erbium chromium oxide ErCrO$_{4}$ [I4$_{1}$22] by r2SCAN+U => root-mean-square displacement of Er along one axis at 0 K 0.030 Å, root-mean-square displacement of Cr along one axis at 0 K 0.036 Å, root-mean-square displacement of O along one axis at 0 K 0.060 Å
HgZnSe2 [P-4m2] by r2SCAN+rVV10 => root-mean-square displacement of Hg along one axis at 0 K 0.047 Å, root-mean-square displacement of Zn along one axis at 0 K 0.051 Å, root-mean-square displacement of Se along one axis at 0 K 0.045 Å
LiAlAs2O7 [C2] by r2SCAN => root-mean-square displacement of Li along one axis at 0 K 0.098 Å, root-mean-square displacement of Al along one axis at 0 K 0.044 Å, root-mean-square displacement of As along one axis at 0 K 0.033 Å, root-mean-square displacement of O along one axis at 0 K 0.057 Å
Cu4CoGe2S7 [C2] by r2SCAN => root-mean-square displacement of Cu along one axis at 0 K 0.051 Å, root-mean-square displacement of Co along one axis at 0 K 0.046 Å, root-mean-square displacement of Ge along one axis at 0 K 0.041 Å, root-mean-square displacement of S along one axis at 0 K 0.049 Å
Mn$_{2}$ZnGeO$_{6}$ [R3] by r2SCAN+U => root-mean-square displacement of Zn along one axis at 0 K 0.043 Å, root-mean-square displacement of Mn along one axis at 0 K 0.038 Å, root-mean-square displacement of Ge along one axis at 0 K 0.034 Å, root-mean-square displacement of O along one axis at 0 K 0.053 Å
NaGeTaO$_{5}$ [C2/c] by r2SCAN => root-mean-square displacement of Na along one axis at 0 K 0.076 Å, root-mean-square displacement of Ge along one axis at 0 K 0.035 Å, root-mean-square displacement of Ta along one axis at 0 K 0.029 Å, root-mean-square displacement of O along one axis at 0 K 0.058 Å
CdAsP [I2$_{1}$2$_{1}$2$_{1}$] by r2SCAN => root-mean-square displacement of Cd along one axis at 0 K 0.046 Å, root-mean-square displacement of As along one axis at 0 K 0.042 Å, root-mean-square displacement of P along one axis at 0 K 0.050 Å
GaInSiF$_{6}$ [P3m1] by r2SCAN => root-mean-square displacement of In along one axis at 0 K 0.064 Å, root-mean-square displacement of Ga along one axis at 0 K 0.069 Å, root-mean-square displacement of Si along one axis at 0 K 0.054 Å, root-mean-square displacement of F along one axis at 0 K 0.080 Å
Sc$_{2}$VO$_{8}$As [I$\bar{4}$m2] by r2SCAN => root-mean-square displacement of Sc along one axis at 0 K 0.042 Å, root-mean-square displacement of V along one axis at 0 K 0.036 Å, root-mean-square displacement of As along one axis at 0 K 0.034 Å, root-mean-square displacement of O along one axis at 0 K 0.059 Å
aminosuccinic acid (C$_{4}$H$_{7}$NO$_{4}$) [P2$_{1}$] by r2SCAN+rVV10 => root-mean-square displacement of C along one axis at 0 K 0.061 Å, root-mean-square displacement of H along one axis at 0 K 0.130 Å, root-mean-square displacement of O along one axis at 0 K 0.075 Å, root-mean-square displacement of N along one axis at 0 K 0.065 Å
ScP$_{2}$S$_{6}$ [R3] by r2SCAN+rVV10 => root-mean-square displacement of Sc along one axis at 0 K 0.052 Å, root-mean-square displacement of P along one axis at 0 K 0.051 Å, root-mean-square displacement of S along one axis at 0 K 0.059 Å
copper zinc manganese sulfide CuZn$_{2}$MnS$_{4}$ [I$\bar{4}$2m] by r2SCAN => root-mean-square displacement of Cu along one axis at 0 K 0.051 Å, root-mean-square displacement of Zn along one axis at 0 K 0.049 Å, root-mean-square displacement of Mn along one axis at 0 K 0.049 Å, root-mean-square displacement of S along one axis at 0 K 0.052 Å